{"compound": "MnBa2H7", "space_group": "Cm", "method": "DFT-PBEsol", "transverse speed of sound in a polycrystal [km/s]": 1.620, "elastic Debye temperature [K]": 233.0}
{"compound": "CdIn2GeSb2As2", "space_group": "Fmm2", "method": "DFT (LDA)", "transverse speed of sound in a polycrystal [km/s]": 2.080, "elastic Debye temperature [K]": 225.4}
{"compound": "AcSr2NaTe2Se2", "space_group": "P2/m", "method": "DFT-PBEsol", "transverse speed of sound in a polycrystal [km/s]": 2.054, "elastic Debye temperature [K]": 212.8}
{"compound": "PtNiPd8", "space_group": "Cmmm", "method": "PET-OMat-S (machine-learned potential)", "transverse speed of sound in a polycrystal [km/s]": 1.940, "elastic Debye temperature [K]": 264.6}
{"compound": "GaIn2Ag3O6", "space_group": "C2/m", "method": "DFT-r2SCAN", "transverse speed of sound in a polycrystal [km/s]": 2.251, "elastic Debye temperature [K]": 315.1}
{"compound": "Pb3Sn", "space_group": "Pm-3m", "method": "PET-OMAD-S (machine-learned potential)", "transverse speed of sound in a polycrystal [km/s]": 0.927, "elastic Debye temperature [K]": 101.6}
{"compound": "Zn4TeSe3", "space_group": "Cm", "method": "Stillinger-Weber (force field)", "transverse speed of sound in a polycrystal [km/s]": 1.665, "elastic Debye temperature [K]": 177.5}
{"compound": "ZrHfMg2N4", "space_group": "P2/m", "method": "DFT-PBEsol", "transverse speed of sound in a polycrystal [km/s]": 4.415, "elastic Debye temperature [K]": 648.9}
{"compound": "PtCo3Ru2V2", "space_group": "Fmmm", "method": "SevenNet-l3i5 (machine-learned potential)", "transverse speed of sound in a polycrystal [km/s]": 2.723, "elastic Debye temperature [K]": 391.0}
{"compound": "In3MgNi2Rh2", "space_group": "Fmmm", "method": "MACE-MPA-0 (machine-learned potential)", "transverse speed of sound in a polycrystal [km/s]": 2.190, "elastic Debye temperature [K]": 290.8}
{"compound": "MgSrBaSb2", "space_group": "Cmc21", "method": "DFT-PBEsol", "transverse speed of sound in a polycrystal [km/s]": 2.023, "elastic Debye temperature [K]": 205.2}
{"compound": "W2Ni2TiHf", "space_group": "Imm2", "method": "DFT-PBEsol", "transverse speed of sound in a polycrystal [km/s]": 2.334, "elastic Debye temperature [K]": 315.9}
{"compound": "Ba4Si2Se3S5", "space_group": "P1", "method": "DFT-PBEsol", "transverse speed of sound in a polycrystal [km/s]": 1.870, "elastic Debye temperature [K]": 206.6}
{"compound": "Rb3Cs3Cl2Br4", "space_group": "C2", "method": "DFT-PBEsol", "transverse speed of sound in a polycrystal [km/s]": 1.369, "elastic Debye temperature [K]": 131.5}
{"compound": "PbSi2Ge", "space_group": "Cm", "method": "DFT-PBEsol", "transverse speed of sound in a polycrystal [km/s]": 2.340, "elastic Debye temperature [K]": 265.5}
{"compound": "Sc4Ba4As3P", "space_group": "I4mm", "method": "MACE-MPA-0 (machine-learned potential)", "transverse speed of sound in a polycrystal [km/s]": 1.760, "elastic Debye temperature [K]": 182.2}
{"compound": "Y6AlGaCN", "space_group": "F-43m", "method": "MACE-MPA-0 (machine-learned potential)", "transverse speed of sound in a polycrystal [km/s]": 3.562, "elastic Debye temperature [K]": 416.3}
{"compound": "SnGaInZnN4", "space_group": "Pm", "method": "PET-OMat-S (machine-learned potential)", "transverse speed of sound in a polycrystal [km/s]": 3.279, "elastic Debye temperature [K]": 451.9}
{"compound": "Zn2Be2Se3S", "space_group": "Cm", "method": "PET-MAD-S 1.6+D3(BJ) (machine-learned potential)", "transverse speed of sound in a polycrystal [km/s]": 3.081, "elastic Debye temperature [K]": 384.1}
{"compound": "Cd3ZnMg2Se4Te2", "space_group": "P1", "method": "DFT-PBEsol", "transverse speed of sound in a polycrystal [km/s]": 1.784, "elastic Debye temperature [K]": 195.8}
{"compound": "Ti3Ni2PdGe3", "space_group": "Amm2", "method": "PET-OMat-S (machine-learned potential)", "transverse speed of sound in a polycrystal [km/s]": 3.017, "elastic Debye temperature [K]": 410.8}
{"compound": "ordered AlP0.6As0.4", "space_group": "I-4m2", "method": "DFT-PBEsol", "transverse speed of sound in a polycrystal [km/s]": 3.837, "elastic Debye temperature [K]": 458.2}
{"compound": "Pb4SeS2Te", "space_group": "C2/m", "method": "PET-MAD-S 1.6 (machine-learned potential)", "transverse speed of sound in a polycrystal [km/s]": 1.744, "elastic Debye temperature [K]": 187.6}
{"compound": "AgNa3K4O4", "space_group": "I-42m", "method": "DFT-PBEsol", "transverse speed of sound in a polycrystal [km/s]": 2.209, "elastic Debye temperature [K]": 290.3}